Simulation summary

crystal & symmetry & system & theory & remark & result \\
\hline
a 2-atom Co cluster on Si(111), with one H on each top Si atom & - & lowest form found, including any reaction with the surface & r²SCAN+rVV10 & this method missed its lab check; it reacts with the surface, and a lower structure may well be missing; the reference is hcp Co, though this method puts fcc lower & energy per atom relative to the bulk metal 1.75 eV \\
CoSi₂(111) without adsorbates, its outer trilayer consisting of one Co plane between two Si planes & - & surface Co atom (bonded to 7 Si, and to S of the adsorbate; 0.3 Å below the adsorbate-free surface's top heavy atom) beside intact adsorbed MeSH, surface coverage 0.91 nm⁻² & PBEsol ΔSCF on r²SCAN+rVV10 geometries & its lab check passed, but had no case like this; its calibration, in a metal, may not carry over & Co 2p3/2 core-electron binding energy (CEBE) from EF on a scale anchored to one measured line 778.46 eV \\
amorphous SiO₂ bearing 4.1 silicon-bound CH₃ groups per square nanometer & - & surface C atom (bonded to 3 H, and to C of the adsorbate; 1.6 Å above the adsorbate-free surface's top heavy atom) beside reacted EtCOOH (turned into C4H9O2 (with CH3 from the slab, on Si)), surface coverage 0.69 nm⁻² & HSE06 ΔSCF on r²SCAN+rVV10 geometries & its lab check passed, but had no case like this; one small patch, and a learned potential made the glass; other products may be lower & EB(C 1s) (adsorbate-free surface E_vac = 0, calibrated to one experimental line) 289.94 eV \\
bare TiN(100) & - & Hf atom (bonded to 4 O, and to N of the surface) of intact adsorbed Hf(OMe)4, coverage 0.86 per nm² & PBEsol ΔSCF on r²SCAN+rVV10 geometries & not checked against measurements; less sure for a transition metal in a compound & core-level Hf 4f7/2 binding-energy shift (relative to Hf bonded to 4 O in gaseous Hf(OMe)4, after adding the adsorbate-free surface's work function) -2.63 eV \\
wurtzite AlN & #186 & As on the N site, charge +3, spin 1/2, about C1 symmetry, nucleus: Al with 4 N at 1.86 to 1.91 Å, 4.96 Å from the atom with the most spin & r²SCAN on HSE06 geometries & - & e²qQ/h of ²⁷Al -3.99 MHz; local spin population from Voronoi analysis 0.008 electrons \\
the gas-phase dissociative ionization e⁻ + PH2(NEt2) → PH2⁺ + NEt2 + 2 e⁻ & - & - & PBE0-D3(BJ)//ωB97X-D3(BJ) & not checked against measurements & thermochemical threshold Eth(0 K) 12.60 eV \\
interstitial H in a stack of amorphous Ta2O5 between TiN(001) electrodes with 5.2 more O per nm² & - & 2.4 Å from the electrode's outer plane at interface 1, 8.6×10¹³ per cm² & HSE & one site in one model & number of electrons transferred from the defect to the electrode (Bader) 0.33; hydrogen Bader charge 0.61 e \\
monoclinic HfO₂ & #14 & Cu on the Hf site, charge +1, spin 1, about C1 symmetry, nucleus: Cu with 4 O at 1.80 to 1.84 Å, part of the defect, 1.84 Å from the atom with the most spin & HSE & not checked against measurements; a lower, rearranged state exists; the ground state is unsure & ⁶³Cu quadrupole coupling constant CQ 98.8 MHz; asymmetry parameter η 0.22 \\
amorphous Al₂O₃ with 7.2×10¹⁴ OH/cm² & - & MoO2Br2 adsorbed on a full inhibitor layer of aniline (bound by aniline + OH* → C6H6N* + H2O; 4.5 per nm²), less one molecule per cell,, lateral cell area: 1.11 nm² & rev-vdW-DF2//r²SCAN+rVV10 & not checked against measurements; one patch of a glass that a learned potential made; the slab has a lower form & adsorption energy of the intact molecule, negative when bound -0.48 eV \\
a-InGaZnO (In:Ga:Zn = 1:3:6) & - & O atom (bonded to 1 Ga and 3 Zn; 2.94 Å from the defect) at an O vacancy holding one H (charge -1; as H on metal; the missing O was bonded to 1 Ga and 2 Zn; nearest metals Ga at 1.5 Å, Zn at 1.7 Å, Zn at 1.8 Å, Zn at 2.7 Å and Ga at 3.3 Å) & LAK on r²SCAN geometries & such values missed their lab check; a learned potential made the glass; metals trap two of the electrons, and in HSE06 such forms are almost never as stable as charge +1 & oxygen-17 quadrupolar coupling C_Q -2.30 MHz \\
rutile TiO₂ supercell (8 formula units) containing 1 oxygen vacancy and 2 Al substituting for Ti & - & lowest-energy configuration found, (110) film epitaxially strained to SnO₂, space group P1, axes of the ideal rutile cell with a ≤ b & DFT-LDA & not checked against measurements; undoped rutile TiO2 comes out much too soft; includes local shifts around the defects & average polar displacement of Ti along a 0.002 Å; mean Ti polar displacement ⟨ub⟩ 0.027 Å; mean polar displacement Δ_Ti along c 0.094 Å \\
Al₃Ni₂ & #164 & W on the Al site, Wyckoff position 1a of Al & r²SCAN & - & relaxation volume in a 180-site supercell 4.0 Å³; nearest defect atom–Ni distance 2.42 Å; Bader charge on the W point-defect atom 0.43 e \\